First-principles data

a single Sb adatom on Ag(100) by transition-state theory on PBEsol with r2SCAN+rVV10's prefactor (remark: the same calculation in r2SCAN+rVV10 missed its lab check on barriers) => single-path hopping rate in the most favorable direction at 25 °C 0.070 s⁻¹, single-path hopping rate in the most favorable direction at 100 °C 36 s⁻¹, single-path hopping rate in the most favorable direction at 250 °C 46000 s⁻¹, single-path hopping rate in the most favorable direction at 400 °C 2.4e+06 s⁻¹
Cu(cyclo[CCHCHCHCH])(P(CH3)3) adsorbed on Al/Cu-terminated θ-CuAl2(101) by rev-vdW-DF2 => shortest Cu(adsorbate)–Cu(surface) bond length 2.35 Å, shortest Cu–Al bond length between adsorbate and surface 2.50 Å, shortest C–Cu bond length between adsorbate and surface 2.09 Å, shortest C–Al bond length between adsorbate and surface 2.09 Å, d_Cu–P of the adsorbed species 2.20 Å, d_C–P of the adsorbed species 1.83 Å
BAs (space group F-43m), in biaxial tension in (111), equal strains in the plane, free along its normal by HSE06 on r2SCAN geometries (remark: not checked against measurements) => biaxial σ_ideal (est. at r2SCAN peak strain) 29.8 GPa
bixbyite In2O3 (space group Ia-3), Ru on In's site, charge +1, spin 1, on the In site with 6 O at a mean 2.18 Å, about Ci symmetry, nucleus: In with 6 O at 2.12 to 2.29 Å, 3.34 Å from the atom with the most spin, mean of 2 alike by DFT-HSE06 (remark: the isotropic part lacks core polarization) => A_iso(¹¹⁵In) 71.2 MHz, b(¹¹⁵In) (A∥ = a + 2b) 3.08 MHz
o-hafnium dioxide (space group Pca2_1), aluminum-vacancy pair (Al_Hf–V_O), charge +2, spin 1/2, on the O site with 4 Hf at a mean 2.18 Å, about C1 symmetry, nucleus: Al with 6 O at 1.92 to 1.96 Å, part of the defect, 1.93 Å from the atom with the most spin by DFT-HSE06 (remark: the electron may be partly the host's own; the isotropic part lacks core polarization) => a_iso(²⁷Al) -26.8 MHz, ²⁷Al dipolar hyperfine coupling b (A∥ = a_iso + 2b) 0.97 MHz
reaction Si3H8* → SiH3SiH2* + SiH3* on Si-terminated CoSi2(111) precovered with 2.7 Me-amd per nm², 1.49 nm² cell, Me-amd: N,N'-dimethylacetamidinate by harmonic transition-state theory on optB88-vdW//rev-vdW-DF2 (remark: the same calculation in rev-vdW-DF2 missed its lab check on clean surfaces' barriers; the layer rearranges into a higher form than its reference, and a lower one may exist; the layer has a lower arrangement that the search missed; the barrier may be too high, as the path starts above the reactants' lowest state) => lg(k_rev/s⁻¹) at 300 °C, site-normalised, unit coverages -8.8
ordered Hf0.5Zr0.5O2 (space group Pc), tungsten-hydrogen pair (W_Hf–H_i), polar orthorhombic phase, Hf and Zr in alternate (001) planes, charge +1, C1 symmetry, atom: the defect's H, with 1 O, 1 W and 1 Zr as neighbours by DFT-r2SCAN => maximum eigenvalue of the atom's 3×3 on-site Hessian block (all other atoms frozen) 44.4 eV/Å², on-site force constant along the intermediate principal axis (all other atoms fixed) 3.60 eV/Å², lowest eigenvalue of the single-atom Hessian (all other atoms frozen) 2.24 eV/Å², harmonic ZPE(H) − ZPE(D) 92 meV
first transition state in the aqueous oxidation of the Ge-Si bond of Ge(OH)-Si at a corner of a ten-atom cage cut from silicon and capped with H, as on a (111) face, with Si elsewhere (a cluster model of SiGe) by HO2⁻, 3 further explicit waters, etchant at 1 mol/L, multistep oxidation; at this point: Si-O forms by B3LYP-D4/C-PCM => d(Ge–Si) for the bond to the leaving group 2.404 Å, absolute value of the imaginary frequency 31 1/cm
WC (space group P-6m2), interstitial S, S takes a site of C and pushes that atom out, under 1 bar of S2, if no compound forms by PBEsol on rescaled r2SCAN geometries (remark: not checked against measurements) => base-10 logarithm of the solid solubility of sulfur at 100 °C in atoms per matrix atom -71.7, base-10 logarithm of the solid solubility of sulfur at 400 °C in atoms per matrix atom -41.9, base-10 logarithm of the solid solubility of sulfur at 800 °C in atoms per matrix atom -28.0
amorphous indium zinc oxide with an atomic In:Zn ratio of 2:1, Zn atom (bonded to 4 O; 3.66 Å from the defect) at an O vacancy holding two H (charge 0; as two H on metals; the missing O was bonded to 4 In; nearest metals In at 1.7 Å, In at 2.4 Å, In at 2.4 Å, In at 2.8 Å and Zn at 3.7 Å) by DFT-r2SCAN (remark: such values missed their lab check; a learned potential made the glass; includes a lasting rearrangement of the glass) => ⁶⁷Zn quadrupolar coupling constant C_Q 14.9 MHz, η (EFG) 0.73
O3 adsorbed on Rh(100) by detailed balance with unit sticking on r2SCAN+rVV10//rev-vdW-DF2 (remark: the same calculation in rev-vdW-DF2 missed its lab check on binding energies; a stray imaginary mode, so a lower structure may lie near; some starts fell apart, so it may be short-lived) => log10(kd/s⁻¹) for desorption at 200 °C -21.7, log10(kd/s⁻¹) for desorption at 300 °C -15.1, log10(kd/s⁻¹) for desorption at 400 °C -10.5
pristine (001) facet of C54-type TiSi2, surface Ti atom (bonded to 8 Si, and to Si of the adsorbate; level with the adsorbate-free surface's top heavy atom; one of 2 alike) beside reacted SiI4 (split into Si (on Si and Ti) and 4 × I (on Ti)), at a coverage of 0.64/nm² by PBEsol ΔSCF on r2SCAN+rVV10 geometries (remark: its lab check passed, but had no case like this; the thin slab distorts; the surface is metastable, as it has a lower form; other products may be lower) => Ti 2p3/2 binding energy shift relative to the substrate peak 0.52 eV
adsorbate-free Cu (111) facet, P atom (bonded to 4 O) of intact adsorbed PO(OMe)3, at a coverage of 1.14/nm² by r2SCAN ΔSCF on r2SCAN+rVV10 geometries (remark: its lab check passed, but had no case like this; the hole is probably overscreened in this small cell) => EB(P 2p3/2) (EF = 0, calibrated to one experimental line) 134.86 eV
β-ZrF4(100) decorated with a single ZrF4 unit, reaction Zr(tfac)2* + F* + Htfac(g) → Zr(tfac)3* + HF(g) (tfac = trifluoroacetylacetonate) at the added Zr atom (originally bonded to 6 F), surface unit cell of 1.54 nm² by r2SCAN+rVV10 (remark: not checked against measurements; crowded by its periodic images) => ΔE_uptake of the ligand -0.13 eV
3C-carborundum, boron-vacancy pair (B_C–V_C), 3C polytype, charge 0, spin 1/2, about Cs symmetry, nucleus: C with 4 Si at 1.86 to 1.89 Å, 3.72 Å from the atom with the most spin, mean of 2 alike by PBEsol on HSE06 geometries (remark: not a gapped ground state in this method) => isotropic ¹³C hyperfine coupling constant 10.2 MHz, dipolar part of the ¹³C hyperfine interaction, (A∥ − A_iso)/2 1.37 MHz, Voronoi spin population of the atom 0.015 electrons
Hf0.5Zr0.5O2/SiO2/Si(001), Si atom (bonded to 3 Si at 2.39 to 2.44 Å; 0.0 Å from the defect's centre; 0.2 Å into the Si from the Si/SiO2 interface at the channel's upper face) at a Si dangling bond (backed by three Si) (charge -1; 0.2 Å into the Si from the Si/SiO2 interface at the channel's upper face) in a stack by r2SCAN ΔSCF on HSE06 geometries (remark: atoms' shifts narrowly missed their lab check; one small model of the interface; the frozen core made Si's shifts 12% too large in test molecules) => Si 2p binding energy shift with respect to the average in the interior of defect-free silicon -1.22 eV
titanium (space group P6_3/mmc), free-standing (10-11) nanofilm (thickness 1.11 nm), 10-atomic-layer slab, Ti termination on both sides, each cut 0.37 Å above the adjacent layer, 300 K, current ∥ [1-210] by DFT-r2SCAN (remark: not checked against measurements; magnetic here, unlike the bulk, perhaps spuriously; functionals differ widely on its moments) => conductance per unit width in the ballistic limit 6.62 G₀/nm, ballistic conductance normalised to cross-sectional area 0.460 ×10¹⁵ S/m², per-area ballistic conductance ratio (G/A)/(G/A)_bulk 0.752, σ/σ_bulk (same constant τ) 0.628, relative contribution of the higher-conductance spin channel to the ballistic conductance 50 %
Al(C2H5)3 adsorbed on I-precovered (5.0 nm⁻²) Al-terminated Al3Ta(110), 1.4 nm² surface supercell by optB88-vdW//rev-vdW-DF2 (remark: a rough estimate, and no saddle) => barrier to passage of the molecule through the surface layer, measured from the gas phase 0.07 eV
gas-phase protolysis Ti(N(CH3)2)2Cl2 + HI → Ti(N(CH3)2)2ClI + HCl by PBE0-D3(BJ)//ωB97X-D3(BJ) (remark: the same calculation in ωB97M-V missed its lab check on activation energies) => ΔH‡ (298 K, singlet path, vs. separated reactants) 24.8 kJ/mol
GeSe2 glass, reaction Ge-Se + H2S → Ge-SH + H-Se of one molecule with one Ge-Se bond, post-reaction structure for one scissile bond (2.4 Å, chosen for a low TS), attacked Ge center bound to 4 Se, leaving-group Se to 2 Ge at 81° to the scissile bond by r2SCAN+rVV10 (remark: a learned potential made the glass) => internuclear distance r between the attacked germanium and the leaving selenium 3.75 Å, Ge–S_mol distance at the attacked Ge 2.22 Å, d(S_molecule–H_transferred) 4.61 Å, Se···H distance (leaving atom to transferred atom) 1.50 Å
otherwise clean AlN(10-10), reaction NH3(g) + C2H5* → NH2* + C2H6(g) (exchange with a surface group; the molecule's H atom bonds to the surface group's C atom, and the rest of the molecule stays on the surface) at a surface Al atom, H on an adjacent N atom, 1.23 nm² surface cell by r2SCAN+rVV10 (remark: its k-points omit Γ, so the gap may be too wide) => energy of the slab's highest occupied state with respect to vacuum prior to reaction -5.62 eV, lowest unoccupied eigenvalue of the slab prior to the step (E_vac = 0) -2.31 eV, vacuum-aligned highest occupied eigenvalue of the slab in the final state without any gas-phase product -5.12 eV
anatase-type TiO2 with Ti-site co-doping by 2 Mg and 4 Sb per 12 formula units, lowest-energy configuration found, relaxed to zero stress, space group P-1, parent anatase axes with a ≤ b by DFT (LDA) (remark: the same calculation in PBEsol on the r2SCAN+rVV10 structure missed its lab check) => ε∞,aa 4.85, high-frequency relative permittivity ε∞ in the b direction 4.93, high-frequency relative permittivity parallel to the c axis 4.85
amorphous Ga-Zn oxide (Ga:Zn = 1:1), O atom (bonded to 2 Ga and 1 Zn; 3.64 Å from the defect) at an O vacancy holding two H (charge +2; as one H on metal and a hydroxyl; the missing O was bonded to 2 Ga and 1 Zn; nearest metals Ga at 1.5 Å, Zn at 2.4 Å, Ga at 2.5 Å, Zn at 3.1 Å and Zn at 3.3 Å) by HSE06 on r2SCAN geometries (remark: such values missed their lab check; a learned potential made the glass) => C_Q(¹⁷O) 4.99 MHz
wurtzite GaN co-doped with Li (12.5% of cation sites) and Ti (25% of cation sites), σ = 0, Ga30Ti12Li6N48 SQS (one configuration), homogeneous P reversal, wurtzite → h-BN-like → inverted wurtzite by r2SCAN+rVV10 => V‡ per cation site 22.00 Å^3, c/a ratio in the transition-state geometry 1.331, calculated energy band gap (at the transition state) 1.51 eV
amorphous InGaZnO4 with 6.9 OH per nm², band of the antisymmetric Al-C stretch of CH3 bonded to Al (mixed with the skeletal bend at Al bonded to two C and two O; one mode per cell) at the reacting site after the step O-H* + AlMe3 → O-AlMe2* + CH4, 1.2 nm² cell by DFT-PBEsol (remark: not checked against measurements; one small patch, and a learned potential made the glass; the product may have lower forms) => IR intensity per cell with the field normal to the surface 6.4 km/mol
monoclinic (P21/c) ZrO2 with Ge on 3.12% of the cation sites and Ce on 3.12% of the cation sites, stress-free, one quasi-random Zr30GeCeO64 cell by DFT-r2SCAN (remark: not checked against measurements) => minimum pseudocubic lattice parameter 5.163 Å, intermediate pseudocubic lattice parameter 5.194 Å, longest edge of the pseudocubic cell 5.372 Å
SnO2 glass, reaction Sn-O + H2O → Sn-OH + H-O of one molecule with one Sn-O bond, TS for attack on Sn at one typical site: 2.04 Å bond, Sn with 7 O neighbors, leaving O with 3 Sn neighbors, angles to the bond 109° and 133° by r2SCAN+rVV10 (remark: a learned potential made the glass) => net atomic charge on the attacked Sn (Bader) 2.54 e, leaving O Bader charge -1.26 e, QTAIM charge of the molecule's O atom -1.30 e, q_Bader(transferred H) 0.59 e
P63mc 4H-SiC with 2.78% Zn occupancy of the Si sublattice (1.3×10²¹ cm⁻³), periodic supercell, dopant charge state q = 0, h site next to 4 C, undoped r2SCAN cell parameters, site point group 3m, SOC not included by DFT-r2SCAN (remark: not checked against measurements; another form is close in energy, and other methods may prefer it) => conduction-band shift ΔEc relative to the undoped crystal, aligned at the host cores 0.130 eV, unfolded spectral weight of the conduction band minimum 97 %, Zn contribution to the conduction band minimum 0.9 %, minority-spin CBM minus majority-spin CBM 0.025 eV
the reaction Ru(chd)(CO)3* → Ru(chd)(CO)2* + CO* on Ru(10-15) precovered with 5.9 CO per nm², 1.69 nm² cell, chd: 1,3-cyclohexadiene by harmonic transition-state theory on rev-vdW-DF2 (remark: this method missed its lab check on clean surfaces' barriers; any barrier to entering the layer is left out; may be too fast, as any rise to the separated fragments isn't counted) => log10 of the reactive uptake coefficient at 300 °C, excluding site blocking by the layer 0.0
a-Si3N4 (4.3 F nm⁻², 4.3 NH nm⁻²), etch step (*N)2(*NH)SiF + HF(g) → (*N)(*NH)SiF2 + *NH (HF breaking the Si-N back bond (to *N)), central Si with r(Si–F) = 1.59 Å and r(Si–N) = 1.69, 1.80, 1.84 Å before reaction, scissile bond 1.80 Å, A_cell = 1.16 nm² by HSE06-D3(BJ)//r2SCAN+rVV10 (remark: one patch of a glass that a learned potential made; one site of one small amorphous model; the surface is metastable, as it has a lower form) => calculated electronic gap of the starting thin slab model, counting surface states 4.96 eV, energy of the highest occupied state of the initial slab, referenced to vacuum -6.93 eV, vacuum-referenced lowest unoccupied eigenvalue of the slab prior to the step -1.96 eV, calculated electronic gap of the thin slab model at the TS geometry, counting surface states 5.01 eV
molecular N2 trapped interstitially in an amorphous In/Ga/Zn oxide, In:Ga:Zn = 1:1:4, mean of void-adjacent sites by HSE06 + transition-state theory with r2SCAN prefactors (remark: a learned potential made the glass; not checked against measurements; a lower hop is often missed; one hop doesn't show how mobile it is) => lg of the lowest-barrier N2 hop rate in s⁻¹ at 100 °C and charge 0 -12.1, lg of the lowest-barrier N2 hop rate in s⁻¹ at 250 °C and charge 0 -5.0, lg of the lowest-barrier N2 hop rate in s⁻¹ at 400 °C and charge 0 -1.2
initially unpassivated palladium (111) surface with fluorine adsorbed to an areal density of 22.9 atoms/nm², removal of one surface atom as Pd(g), surface unit cell of 0.79 nm² by rev-vdW-DF2//r2SCAN+rVV10 (remark: not checked against measurements; a rebuilt layer, which a real surface needn't reach; an upper bound; its electronic state is in doubt; r2SCAN+rVV10's magnetism here may be an artefact) => minimum removal energy over the sites sampled, any ligands coming from the surface 4.02 eV